DFT results

formula; symmetry; case; functional; remark; result
Pt2S2SeTe; Cm; (010) facet, film thickness 7.5 Å; PBE; -; electronic density of states near the Fermi level (within about 0.2 eV) 0.556 states/eV per atom
delta-tungsten mononitride; -; (11-20) facet, film thickness 7.1 Å; r2SCAN; -; electronic density of states near the Fermi level (within about 0.2 eV) 0.508 states/eV per atom
WMo; Cmmm; (100) surface, 7.9 Å film; PBEsol; -; electronic density of states near the Fermi level (within about 0.2 eV) 1.337 states/eV per atom
HfZrN; Pmn21; (100) surface, 8.2 Å film; PBE; -; electronic density of states near the Fermi level (within about 0.2 eV) 0.818 states/eV per atom
B2FeNi; Pmn21; -; LDA; doubtful; electronic density of states near the Fermi level (within about 0.2 eV) 0.267 states/eV per atom
MoTaW; Fmm2; (010) facet, film thickness 9.2 Å; PBE; -; electronic density of states near the Fermi level (within about 0.2 eV) 0.734 states/eV per atom
orthorhombic dimolybdenum carbide; -; (010) facet, film thickness 9.1 Å; PBEsol; -; electronic density of states near the Fermi level (within about 0.2 eV) 0.708 states/eV per atom
AsW; I41md; -; LDA; -; "electronic density of states near the Fermi level (within about 0.2 eV) 0.622 states/eV per atom; average band velocity magnitude at EF 4.159 10⁵ m/s"
Fe6Mn; C2/m; -; PBEsol; doubtful; "electronic density of states near the Fermi level (within about 0.2 eV) 1.322 states/eV per atom; DOS spin polarization near EF 5.24 %; maximum spin magnetic moment on a single atom 1.721 μ_B"
AuLa; Cmcm; (010) facet, film thickness 17.0 Å; PBEsol; -; electronic density of states near the Fermi level (within about 0.2 eV) 0.928 states/eV per atom
Ni3S2; R32; (0001) surface, 7.0 Å film; PBE; -; electronic density of states near the Fermi level (within about 0.2 eV) 1.177 states/eV per atom
BiLiMg; F-43m; (110) facet, film thickness 11.4 Å; r2SCAN; doubtful; electronic density of states near the Fermi level (within about 0.2 eV) 0.057 states/eV per atom
GeSi3Ti2; C2; (100) facet, film thickness 8.5 Å; optB88-vdW; -; electronic density of states near the Fermi level (within about 0.2 eV) 0.490 states/eV per atom
PtRu2; Immm; (001) facet, film thickness 4.1 Å; PBE; -; electronic density of states near the Fermi level (within about 0.2 eV) 1.769 states/eV per atom
MoP; P-6m2; (11-20) surface, 11.3 Å film; PBE; -; electronic density of states near the Fermi level (within about 0.2 eV) 0.748 states/eV per atom
InMg5; P-62m; (10-10) facet, film thickness 9.6 Å; r2SCAN; doubtful; electronic density of states near the Fermi level (within about 0.2 eV) 0.506 states/eV per atom
C2Ge3Si4Sn; Cm; (010) facet, film thickness 5.5 Å; r2SCAN; -; electronic density of states near the Fermi level (within about 0.2 eV) 0.326 states/eV per atom
AgCuS2; P21/c; (010) facet, film thickness 9.5 Å; PBE+D3(BJ); -; electronic density of states near the Fermi level (within about 0.2 eV) 0.690 states/eV per atom
L12 TiZn3; Pm-3m; (111) surface, 11.1 Å film; optB86b-vdW; -; electronic density of states near the Fermi level (within about 0.2 eV) 0.837 states/eV per atom
indium; Im-3m; (110) facet, film thickness 10.5 Å; PBE; doubtful; electronic density of states near the Fermi level (within about 0.2 eV) 0.515 states/eV per atom
S2Sn3; P21/m; 2D form, layer count 1; vdW-DF-cx; doubtful: the k-mesh, or the interpolation on it, may be too coarse; electronic density of states near the Fermi level (within about 0.2 eV) 0.227 states/eV per atom
TaSiC2; P3m1; (11-20) surface, 6.4 Å film; PBEsol; -; electronic density of states near the Fermi level (within about 0.2 eV) 0.280 states/eV per atom
manganese selenide; Fm-3m; (001) facet, film thickness 7.7 Å; PBE; -; "electronic density of states near the Fermi level (within about 0.2 eV) 0.591 states/eV per atom; DOS spin polarization near EF 7.81 %; maximum spin magnetic moment on a single atom 3.971 μ_B"
Bi2GeS2Te2; R-3m; (10-11) facet, film thickness 3.5 Å; r2SCAN; -; electronic density of states near the Fermi level (within about 0.2 eV) 0.277 states/eV per atom
NaCl-type lutetium bismuthide; -; -; PBEsol; -; "electronic density of states near the Fermi level (within about 0.2 eV) 0.148 states/eV per atom; average band velocity magnitude at EF 7.107 10⁵ m/s"
rhodium germanide; -; thin film exposing the (001) face, around 10 angstroms thick, outermost germanium swapped out for silicon; PBE; -; electronic density of states near the Fermi level (within about 0.2 eV) 0.539 states/eV per atom
AuIn2; -; thin film exposing the (111) face, around 11 angstroms thick, outermost indium swapped out for silicon; LDA; -; electronic density of states near the Fermi level (within about 0.2 eV) 0.344 states/eV per atom
nickel trialuminide; R-3m; (11-20) facet, film thickness 8.4 Å; PBEsol; -; electronic density of states near the Fermi level (within about 0.2 eV) 0.410 states/eV per atom
Al2Ni3Ti; P-3m1; -; PBE; -; electronic density of states near the Fermi level (within about 0.2 eV) 0.387 states/eV per atom
Ag3Al4; C2/m; (100) facet, film thickness 17.2 Å; WC; -; electronic density of states near the Fermi level (within about 0.2 eV) 0.408 states/eV per atom
Ru2TaTi; P4/mmm; (110) facet, film thickness 6.6 Å; PBE; -; electronic density of states near the Fermi level (within about 0.2 eV) 0.782 states/eV per atom
CHfNNb; R3m; (11-20) facet, film thickness 4.8 Å; PBE; doubtful; electronic density of states near the Fermi level (within about 0.2 eV) 0.461 states/eV per atom